According to r²SCAN, AlZnHf (Imma) has a shear modulus of elasticity of 93 GPa and a modulus of elasticity of 224 GPa.
At the r²SCAN+rVV10 level, TbPdIn (P-62m) shows a shear modulus of elasticity of 31 GPa and a modulus of elasticity of 85 GPa.
At the PBEsol level, TiZr2C3 (P-3m1) shows a shear modulus of elasticity of 171 GPa and a modulus of elasticity of 415 GPa.
At the r²SCAN level, Pd3Sr2P3 (Immm) shows a shear modulus of elasticity of 49 GPa and a modulus of elasticity of 125 GPa.
According to r²SCAN, PaYO4 (I41/amd) has a shear modulus of elasticity of 88.1 GPa and a modulus of elasticity of 232 GPa.
Experiment gives CuAu (fcc, Fm-3m) a Young's modulus of 102.97 GPa (polycrystal). At the r²SCAN level, L10 CuAu (P4/mmm) shows a shear modulus of elasticity of 28 GPa and a modulus of elasticity of 80 GPa.
According to r²SCAN, RuHf8Te6 (Pmmn) has a shear modulus of elasticity of 39 GPa and a modulus of elasticity of 97 GPa.
At the r²SCAN level, Cu3SiTe4 (I-42m) shows a shear modulus of elasticity of 22 GPa and a modulus of elasticity of 60 GPa.
At the PBEsol level, GdDyC4 (Cmmm) shows a shear modulus of elasticity of 45 GPa and a modulus of elasticity of 120 GPa.
According to r²SCAN, ZnHfO3 (R-3) has a shear modulus of elasticity of 43 GPa and a modulus of elasticity of 119 GPa.
At the r²SCAN+rVV10 level, Sn4SbTe3 (I4/mmm) shows a shear modulus of elasticity of 24 GPa and a modulus of elasticity of 62 GPa.
At the r²SCAN+rVV10 level, Ru2Sc7Te2 (Imm2) shows a shear modulus of elasticity of 40 GPa and a modulus of elasticity of 102 GPa.
At the r²SCAN level, CsSbTeO6 (Imma) shows a shear modulus of elasticity of 90 GPa and a modulus of elasticity of 220 GPa.
According to r²SCAN, Pd3W (I4/mmm) has a shear modulus of elasticity of 98 GPa and a modulus of elasticity of 259 GPa.
At the r²SCAN level, GaHf2N (P63/mmc) shows a shear modulus of elasticity of 112 GPa and a modulus of elasticity of 276 GPa.
At the r²SCAN+rVV10 level, Bi10Ba11 (Immm) shows a shear modulus of elasticity of 17 GPa and a modulus of elasticity of 43 GPa.
At the r²SCAN+rVV10 level, Cd3PdSr4 (P4/mmm) shows a shear modulus of elasticity of 15 GPa and a modulus of elasticity of 40 GPa.
According to r²SCAN+rVV10, TcCu2I6 (R-3) has a shear modulus of elasticity of 11 GPa and a modulus of elasticity of 27 GPa.
According to r²SCAN, ordered CdGe0.5Si0.5N2 (I-4) has a shear modulus of elasticity of 84 GPa and a modulus of elasticity of 218 GPa.
At the r²SCAN level, Mg3ZnO4 (Pm-3m) shows a shear modulus of elasticity of 120 GPa and a modulus of elasticity of 293 GPa.
At the r²SCAN level, BeTaB (P63/mmc) shows a shear modulus of elasticity of 240 GPa and a modulus of elasticity of 547 GPa.
According to r²SCAN, Nb2S3 (P21/m) has a shear modulus of elasticity of 49 GPa and a modulus of elasticity of 124 GPa.
At the r²SCAN level, Cu31Ba16NaO32 (C2/m) shows a shear modulus of elasticity of 22 GPa and a modulus of elasticity of 61 GPa.
At the r²SCAN level, Ga3Cu2Ba (Cmcm) shows a shear modulus of elasticity of 48 GPa and a modulus of elasticity of 120 GPa.